Calculated properties

Compound; Space group; Case; Theory; Average DOS within approximately ±0.2 eV of the Fermi level [states/eV per atom]; Mean Fermi velocity ⟨v_F⟩ [10⁵ m/s]; Spin polarisation in the vicinity of the Fermi level [%]; Maximum atom-resolved spin moment [μB]
RuCoNi; P3m1, trigonal; biaxial ε_∥ = +2%, (0001) plane; PBE; 1.452; 2.919; -18.85; 1.425